Calculations on an O atom (neighbours Ga at 1.87 Å (which has 4 O), Zn at 1.96 Å (4 O), Zn at 2.03 Å (4 O), Zn at 2.04 Å (4 O)) in non-crystalline In–Ga–Zn oxide with [In]:[Ga]:[Zn] = 1:3:6 (undefected host, quenched structure no. 7, broadening width 1 eV, energies corrected to reproduce the experimental peak in ZnO) with LAK with a full core hole on r2SCAN geometries (remark: not checked against measurements; a learned potential made the glass) yield an O K-edge XANES peak height (absolute cross section, peak 1 of 4) of 1.01 Mb, an O K-edge XAS peak cross-section (peak 2 of 4) of 1.08 Mb, an O K-edge XAS peak height (absolute cross section, 3rd of 4 peaks) of 0.48 Mb and an O K-edge NEXAFS peak height (absolute cross section, 4th of 4 peaks) of 0.43 Mb. With RPBE//rev-vdW-DF2, we obtain for the reaction TiF4(g) + 3 Si2H6(g) → TiSi2(s) + SiF4(g) + 3 H2(g) + 3 SiH4(g) (remark: this method missed its lab check, putting depositions too far uphill) a reaction energy without zero-point or thermal corrections of -0.87 eV, a ΔG$_{rxn}$ (200 °C, each gas at 1 bar) of -2.14 eV, a ΔG$_{rxn}$ (300 °C, each gas at 1 bar) of -2.37 eV and a ΔG$_{rxn}$ (400 °C, each gas at 1 bar) of -2.61 eV. With rev-vdW-DF2, we obtain for the band of the symmetric C-H stretch of CH3 bonded to C (mixed with the antisymmetric C-H stretch of CH3 bonded to N; one mode per cell) at the reacting site after the step O-H* + (O)2Hf(NEtMe)2* → (O)3Hf(NEtMe)* + HNEtMe (earlier: Hf(NEtMe)4 binds at O-H and loses NEtMe as HNEtMe, then the grafted group loses NEtMe as HNEtMe to another O-H) on amorphous SiO$_2$ with a surface OH density of 4.1 nm⁻² (in-plane cell area of 1.5 nm²) (remark: not checked against measurements; one small patch, and a learned potential made the glass; the product may have lower forms) an IR band intensity per simulation cell (electric field along the surface normal) of 0.1 km/mol. Calculations on an In atom (bonded to 5 O at 2.10 to 2.24 Å) in amorphous In-Zn mixed oxide with a molar In-to-Zn ratio of 1:3 (quenched structure 6, no defects) with r2SCAN (remark: such values missed their lab check, which had only other elements; a learned potential made the glass) yield a quadrupole coupling constant C_Q of ¹¹⁵In of 92 MHz and a η (EFG) of 0.40.